With DFT-r2SCAN, we obtain for an O atom (bonded to 2 In, 1 Ga and 1 Zn; 3.43 Å from the defect) at an O vacancy (charge +2; the missing O was bonded to 2 In and 1 Zn; nearest metals Zn at 2.0 Å, In at 2.1 Å, In at 2.3 Å, Zn at 2.7 Å and Zn at 3.1 Å) in InGaZnO4 (amorphous) (remark: such values missed their lab check; a learned potential made the glass) a nuclear quadrupole coupling constant C_Q of ¹⁷O of -3.41 MHz and an asymmetry η_Q of the quadrupole coupling tensor of 0.11.
With DFT-r2SCAN, we obtain for an O atom (bonded to 2 In and 2 Zn; 3.93 Å from the defect) at an O vacancy holding one H (charge -1; as H on metal; the missing O was bonded to 2 In and 1 Ga; nearest metals In at 1.9 Å, Ga at 2.1 Å, In at 2.3 Å, Zn at 2.7 Å and Zn at 3.2 Å) in amorphous In-Ga-Zn oxide (In:Ga:Zn = 2:1:1) (remark: such values missed their lab check; a learned potential made the glass; it may ionize in a larger cell; metals trap two of the electrons, and in HSE06 such forms are almost never as stable as charge +1) a nuclear quadrupole coupling constant C_Q of ¹⁷O of -3.84 MHz and an asymmetry η_Q of the quadrupole coupling tensor of 0.77.
Calculations on an O atom (bonded to 2 In and 1 Ga; 3.62 Å from the defect) at interstitial H (charge +1; as a hydroxyl; nearest metals Ga at 2.4 Å, In at 2.7 Å, Ga at 3.0 Å, Ga at 3.0 Å and In at 3.1 Å) in In-Ga-O in the amorphous phase (In:Ga at. ratio 1:1) with DFT-r2SCAN (remark: such values missed their lab check; a learned potential made the glass) yield a nuclear quadrupole coupling constant C_Q of ¹⁷O of 5.32 MHz and an asymmetry η_Q of the quadrupole coupling tensor of 0.28.
Calculations on an O atom (bonded to 2 Ga and 2 Zn; 3.09 Å from the defect) at an O vacancy holding one H (charge +1; as H on metal; the missing O was bonded to 2 In and 1 Ga; nearest metals In at 2.0 Å, In at 2.4 Å, Ga at 2.4 Å, Ga at 3.2 Å and Zn at 3.5 Å) in In-Ga-Zn oxide (amorphous, 3:1:2 metal atomic ratio) with HSE06 on r²SCAN geometries (remark: such values missed their lab check; a learned potential made the glass) yield a nuclear quadrupole coupling constant C_Q of ¹⁷O of -3.28 MHz.
Calculations on an O atom (bonded to 4 Zn; 3.80 Å from the defect) at interstitial H (charge +1; as a hydroxyl; nearest metals Zn at 2.4 Å, Zn at 2.5 Å, Zn at 2.5 Å, Zn at 2.6 Å and Ga at 2.8 Å) in In-Ga-Zn oxide (amorphous, 1:3:6 metal atomic ratio) with HSE06 on r²SCAN geometries (remark: such values missed their lab check; a learned potential made the glass) yield a nuclear quadrupole coupling constant C_Q of ¹⁷O of 3.33 MHz.
Calculations on an O atom (bonded to 2 In and 1 Ga; 3.66 Å from the defect) at an O vacancy (charge +2; the missing O was bonded to 2 In and 2 Ga; nearest metals In at 2.1 Å, Ga at 2.4 Å, Ga at 2.5 Å, In at 2.5 Å and Ga at 3.6 Å) in In-Ga-O in the amorphous phase (In:Ga at. ratio 1:2) with HSE06 on r²SCAN geometries (remark: such values missed their lab check; a learned potential made the glass) yield a nuclear quadrupole coupling constant C_Q of ¹⁷O of 3.89 MHz.
Calculations on an O atom (neighbours Ga at 1.82 Å (which has 4 O), Ga at 1.87 Å (3 O), Zn at 2.04 Å (5 O); 3.13 Å from the defect) at an O vacancy (charge 0; the missing O was bonded to 1 Ga and 2 Zn; nearest metals Ga at 1.6 Å, Zn at 1.7 Å, Zn at 1.8 Å, In at 3.0 Å and Ga at 3.4 Å) in In-Ga-Zn oxide (amorphous, 5:1:3 metal atomic ratio) with HSE06 on r²SCAN geometries (remark: such values missed their lab check; a learned potential made the glass) yield a nuclear quadrupole coupling constant C_Q of ¹⁷O of 5.90 MHz and an asymmetry η_Q of the quadrupole coupling tensor of 0.21.
Calculations on an O atom (bonded to 3 In at 2.12 to 2.14 Å) in In-Ga-Zn oxide (amorphous, 3:1:1 metal atomic ratio) (pristine structure from quench run 4) with LAK on r²SCAN geometries (remark: such values missed their lab check; a learned potential made the glass) yield a nuclear quadrupole coupling constant C_Q of ¹⁷O of 4.30 MHz.
Calculations on an O atom (bonded to 2 In, 1 Ga and 1 Zn; 2.79 Å from the defect) at an O vacancy holding one H (charge -1; as H on metal; the missing O was bonded to 4 In; nearest metals Ga at 1.7 Å, In at 1.7 Å, In at 1.8 Å, In at 3.2 Å and Zn at 3.6 Å) in In-Ga-Zn oxide (amorphous, 4:1:1 metal atomic ratio) with HSE06 on r²SCAN geometries (remark: such values missed their lab check; a learned potential made the glass; it may ionize in a larger cell; metals trap two of the electrons, and in HSE06 such forms are almost never as stable as charge +1) yield a nuclear quadrupole coupling constant C_Q of ¹⁷O of -1.56 MHz.
Calculations on an O atom (bonded to 1 In, 1 Ga and 2 Zn; 3.75 Å from the defect) at interstitial H (charge +1; as a hydroxyl; nearest metals Ga at 2.4 Å, Zn at 2.5 Å, Zn at 2.8 Å, Zn at 2.9 Å and Zn at 2.9 Å) in In-Ga-Zn oxide (amorphous, 1:3:2 metal atomic ratio) with DFT-r2SCAN (remark: such values missed their lab check; a learned potential made the glass) yield a nuclear quadrupole coupling constant C_Q of ¹⁷O of 2.83 MHz and an asymmetry η_Q of the quadrupole coupling tensor of 0.41.
Calculations on an O atom (bonded to 3 Ga; 3.88 Å from the defect) at an O vacancy (charge +2; the missing O was bonded to 1 In and 2 Ga; nearest metals Ga at 2.4 Å, In at 2.5 Å, Ga at 2.9 Å, Ga at 2.9 Å and Ga at 3.3 Å) in amorphous In-Ga-Zn oxide (In:Ga:Zn = 1:4:1) with DFT-r2SCAN (remark: such values missed their lab check; a learned potential made the glass) yield a nuclear quadrupole coupling constant C_Q of ¹⁷O of 5.09 MHz and an asymmetry η_Q of the quadrupole coupling tensor of 0.55.
With HSE06 on r²SCAN geometries, we obtain for an O atom (bonded to 3 Ga at 1.79 to 2.22 Å) in Ga2O3 (amorphous) (pristine structure from quench run 2) (remark: such values missed their lab check; a learned potential made the glass) a nuclear quadrupole coupling constant C_Q of ¹⁷O of 5.94 MHz.
With HSE06 on r²SCAN geometries, we obtain for an O atom (bonded to 1 In and 3 Ga; to 1 In and 2 Ga without the defect; 3.07 Å from the defect) at an O vacancy holding two H (charge +2; as one H on metal and a hydroxyl; the missing O was bonded to 3 Ga; nearest metals Ga at 2.0 Å, Ga at 2.2 Å, Ga at 2.6 Å, Ga at 3.2 Å and Ga at 3.4 Å) in In-Ga-O in the amorphous phase (In:Ga at. ratio 1:5) (remark: such values missed their lab check; a learned potential made the glass) a nuclear quadrupole coupling constant C_Q of ¹⁷O of 3.39 MHz.
With DFT-r2SCAN, we obtain for an O atom (bonded to 1 In and 3 Zn; 3.87 Å from the defect) at interstitial H (charge +1; as a hydroxyl; nearest metals Zn at 2.4 Å, Zn at 2.5 Å, Zn at 2.5 Å, Zn at 2.6 Å and Zn at 2.7 Å) in In-Zn-O in the amorphous phase (In:Zn at. ratio 1:5) (remark: such values missed their lab check; a learned potential made the glass; includes a lasting rearrangement of the glass) a nuclear quadrupole coupling constant C_Q of ¹⁷O of -1.61 MHz and an asymmetry η_Q of the quadrupole coupling tensor of 0.25.
With LAK on r²SCAN geometries, we obtain for an O atom (bonded to 4 In and 1 Ga at 1.93 to 2.56 Å) in In-Ga-O in the amorphous phase (In:Ga at. ratio 2:1) (pristine structure from quench run 2) (remark: such values missed their lab check; a learned potential made the glass; the sign means little, as η is near 1) a nuclear quadrupole coupling constant C_Q of ¹⁷O of -0.74 MHz.
With HSE06 on r²SCAN geometries, we obtain for an O atom (bonded to 3 In and 1 Ga; 2.61 Å from the defect) at an O vacancy holding one H (charge -1; as H on metal; the missing O was bonded to 3 In and 1 Ga; nearest metals Ga at 1.3 Å, In at 1.7 Å, In at 2.6 Å, In at 2.6 Å and In at 3.7 Å) in In-Ga-O in the amorphous phase (In:Ga at. ratio 3:1) (remark: such values missed their lab check; a learned potential made the glass; metals trap two of the electrons, and in HSE06 such forms are almost never as stable as charge +1) a nuclear quadrupole coupling constant C_Q of ¹⁷O of 2.94 MHz.
With HSE06 on r²SCAN geometries, we obtain for an O atom (bonded to 2 In and 1 Ga; 2.76 Å from the defect) at interstitial H (charge -1; as H on metal; nearest metals In at 1.9 Å, In at 2.0 Å, In at 2.8 Å, In at 3.1 Å and In at 3.4 Å) in In-Ga-Zn oxide (amorphous, 2:2:1 metal atomic ratio) (remark: such values missed their lab check; a learned potential made the glass; usually not the lowest form at this charge) a nuclear quadrupole coupling constant C_Q of ¹⁷O of 5.54 MHz.
Calculations on an O atom (bonded to 1 In and 3 Zn at 1.97 to 2.22 Å) in amorphous In-Zn oxide (In:Zn = 1:3) (defect-free, quenched sample 1) with r²SCAN with semicore states (remark: such values missed their lab check; a learned potential made the glass) yield a nuclear quadrupole coupling constant C_Q of ¹⁷O of 2.58 MHz.
With HSE06 on r²SCAN geometries, we obtain for an O atom (bonded to 2 In and 1 Zn; to 2 In and 2 Zn without the defect; 2.37 Å from the defect) at an O vacancy (charge 0; the missing O was bonded to 1 In, 1 Ga and 2 Zn; nearest metals Zn at 1.7 Å, In at 1.7 Å, Ga at 2.0 Å, Zn at 2.4 Å and Zn at 3.5 Å) in In-Ga-Zn oxide (amorphous, 2:1:3 metal atomic ratio) (remark: such values missed their lab check; a learned potential made the glass; it may ionize in a larger cell; includes a lasting rearrangement of the glass) a nuclear quadrupole coupling constant C_Q of ¹⁷O of 2.59 MHz.
Calculations on an O atom (bonded to 1 Ga and 2 Zn; 3.05 Å from the defect) at an O vacancy (charge 0; the missing O was bonded to 2 Ga and 1 Zn; nearest metals Ga at 1.5 Å, Ga at 1.6 Å, Zn at 2.1 Å, Zn at 3.4 Å and Ga at 3.5 Å) in In-Ga-Zn oxide (amorphous, 1:2:1 metal atomic ratio) with LAK on r²SCAN geometries (remark: such values missed their lab check; a learned potential made the glass) yield a nuclear quadrupole coupling constant C_Q of ¹⁷O of 4.72 MHz.
Calculations on an O atom (bonded to 4 Zn; 3.14 Å from the defect) at interstitial H (charge -1; as a hydroxyl; nearest metals Ga at 2.4 Å, Zn at 2.5 Å, Zn at 2.5 Å, Zn at 2.6 Å and Zn at 3.0 Å) in Ga-Zn-O in the amorphous phase (Ga:Zn at. ratio 1:5) with HSE06 on r²SCAN geometries (remark: such values missed their lab check; a learned potential made the glass; it may ionize in a larger cell; metals trap two of the electrons, and in HSE06 such forms are almost never as stable as charge +1; includes a lasting rearrangement of the glass) yield a nuclear quadrupole coupling constant C_Q of ¹⁷O of 1.53 MHz.
With DFT-r2SCAN, we obtain for an O atom (of a hydroxyl; neighbours Ga at 2.00 Å (which has 4 O), In at 2.28 Å (5 O), Zn at 2.37 Å (5 O); H at 0.974 Å; 0.97 Å from the defect) at interstitial H (charge +1; as a hydroxyl; nearest metals Ga at 2.4 Å, Zn at 2.8 Å, In at 2.8 Å, In at 3.4 Å and In at 3.5 Å) in In-Ga-Zn oxide (amorphous, 2:3:1 metal atomic ratio) (remark: such values missed their lab check; a learned potential made the glass; the sign means little, as η is near 1) a nuclear quadrupole coupling constant C_Q of ¹⁷O of -5.91 MHz and an asymmetry η_Q of the quadrupole coupling tensor of 0.89.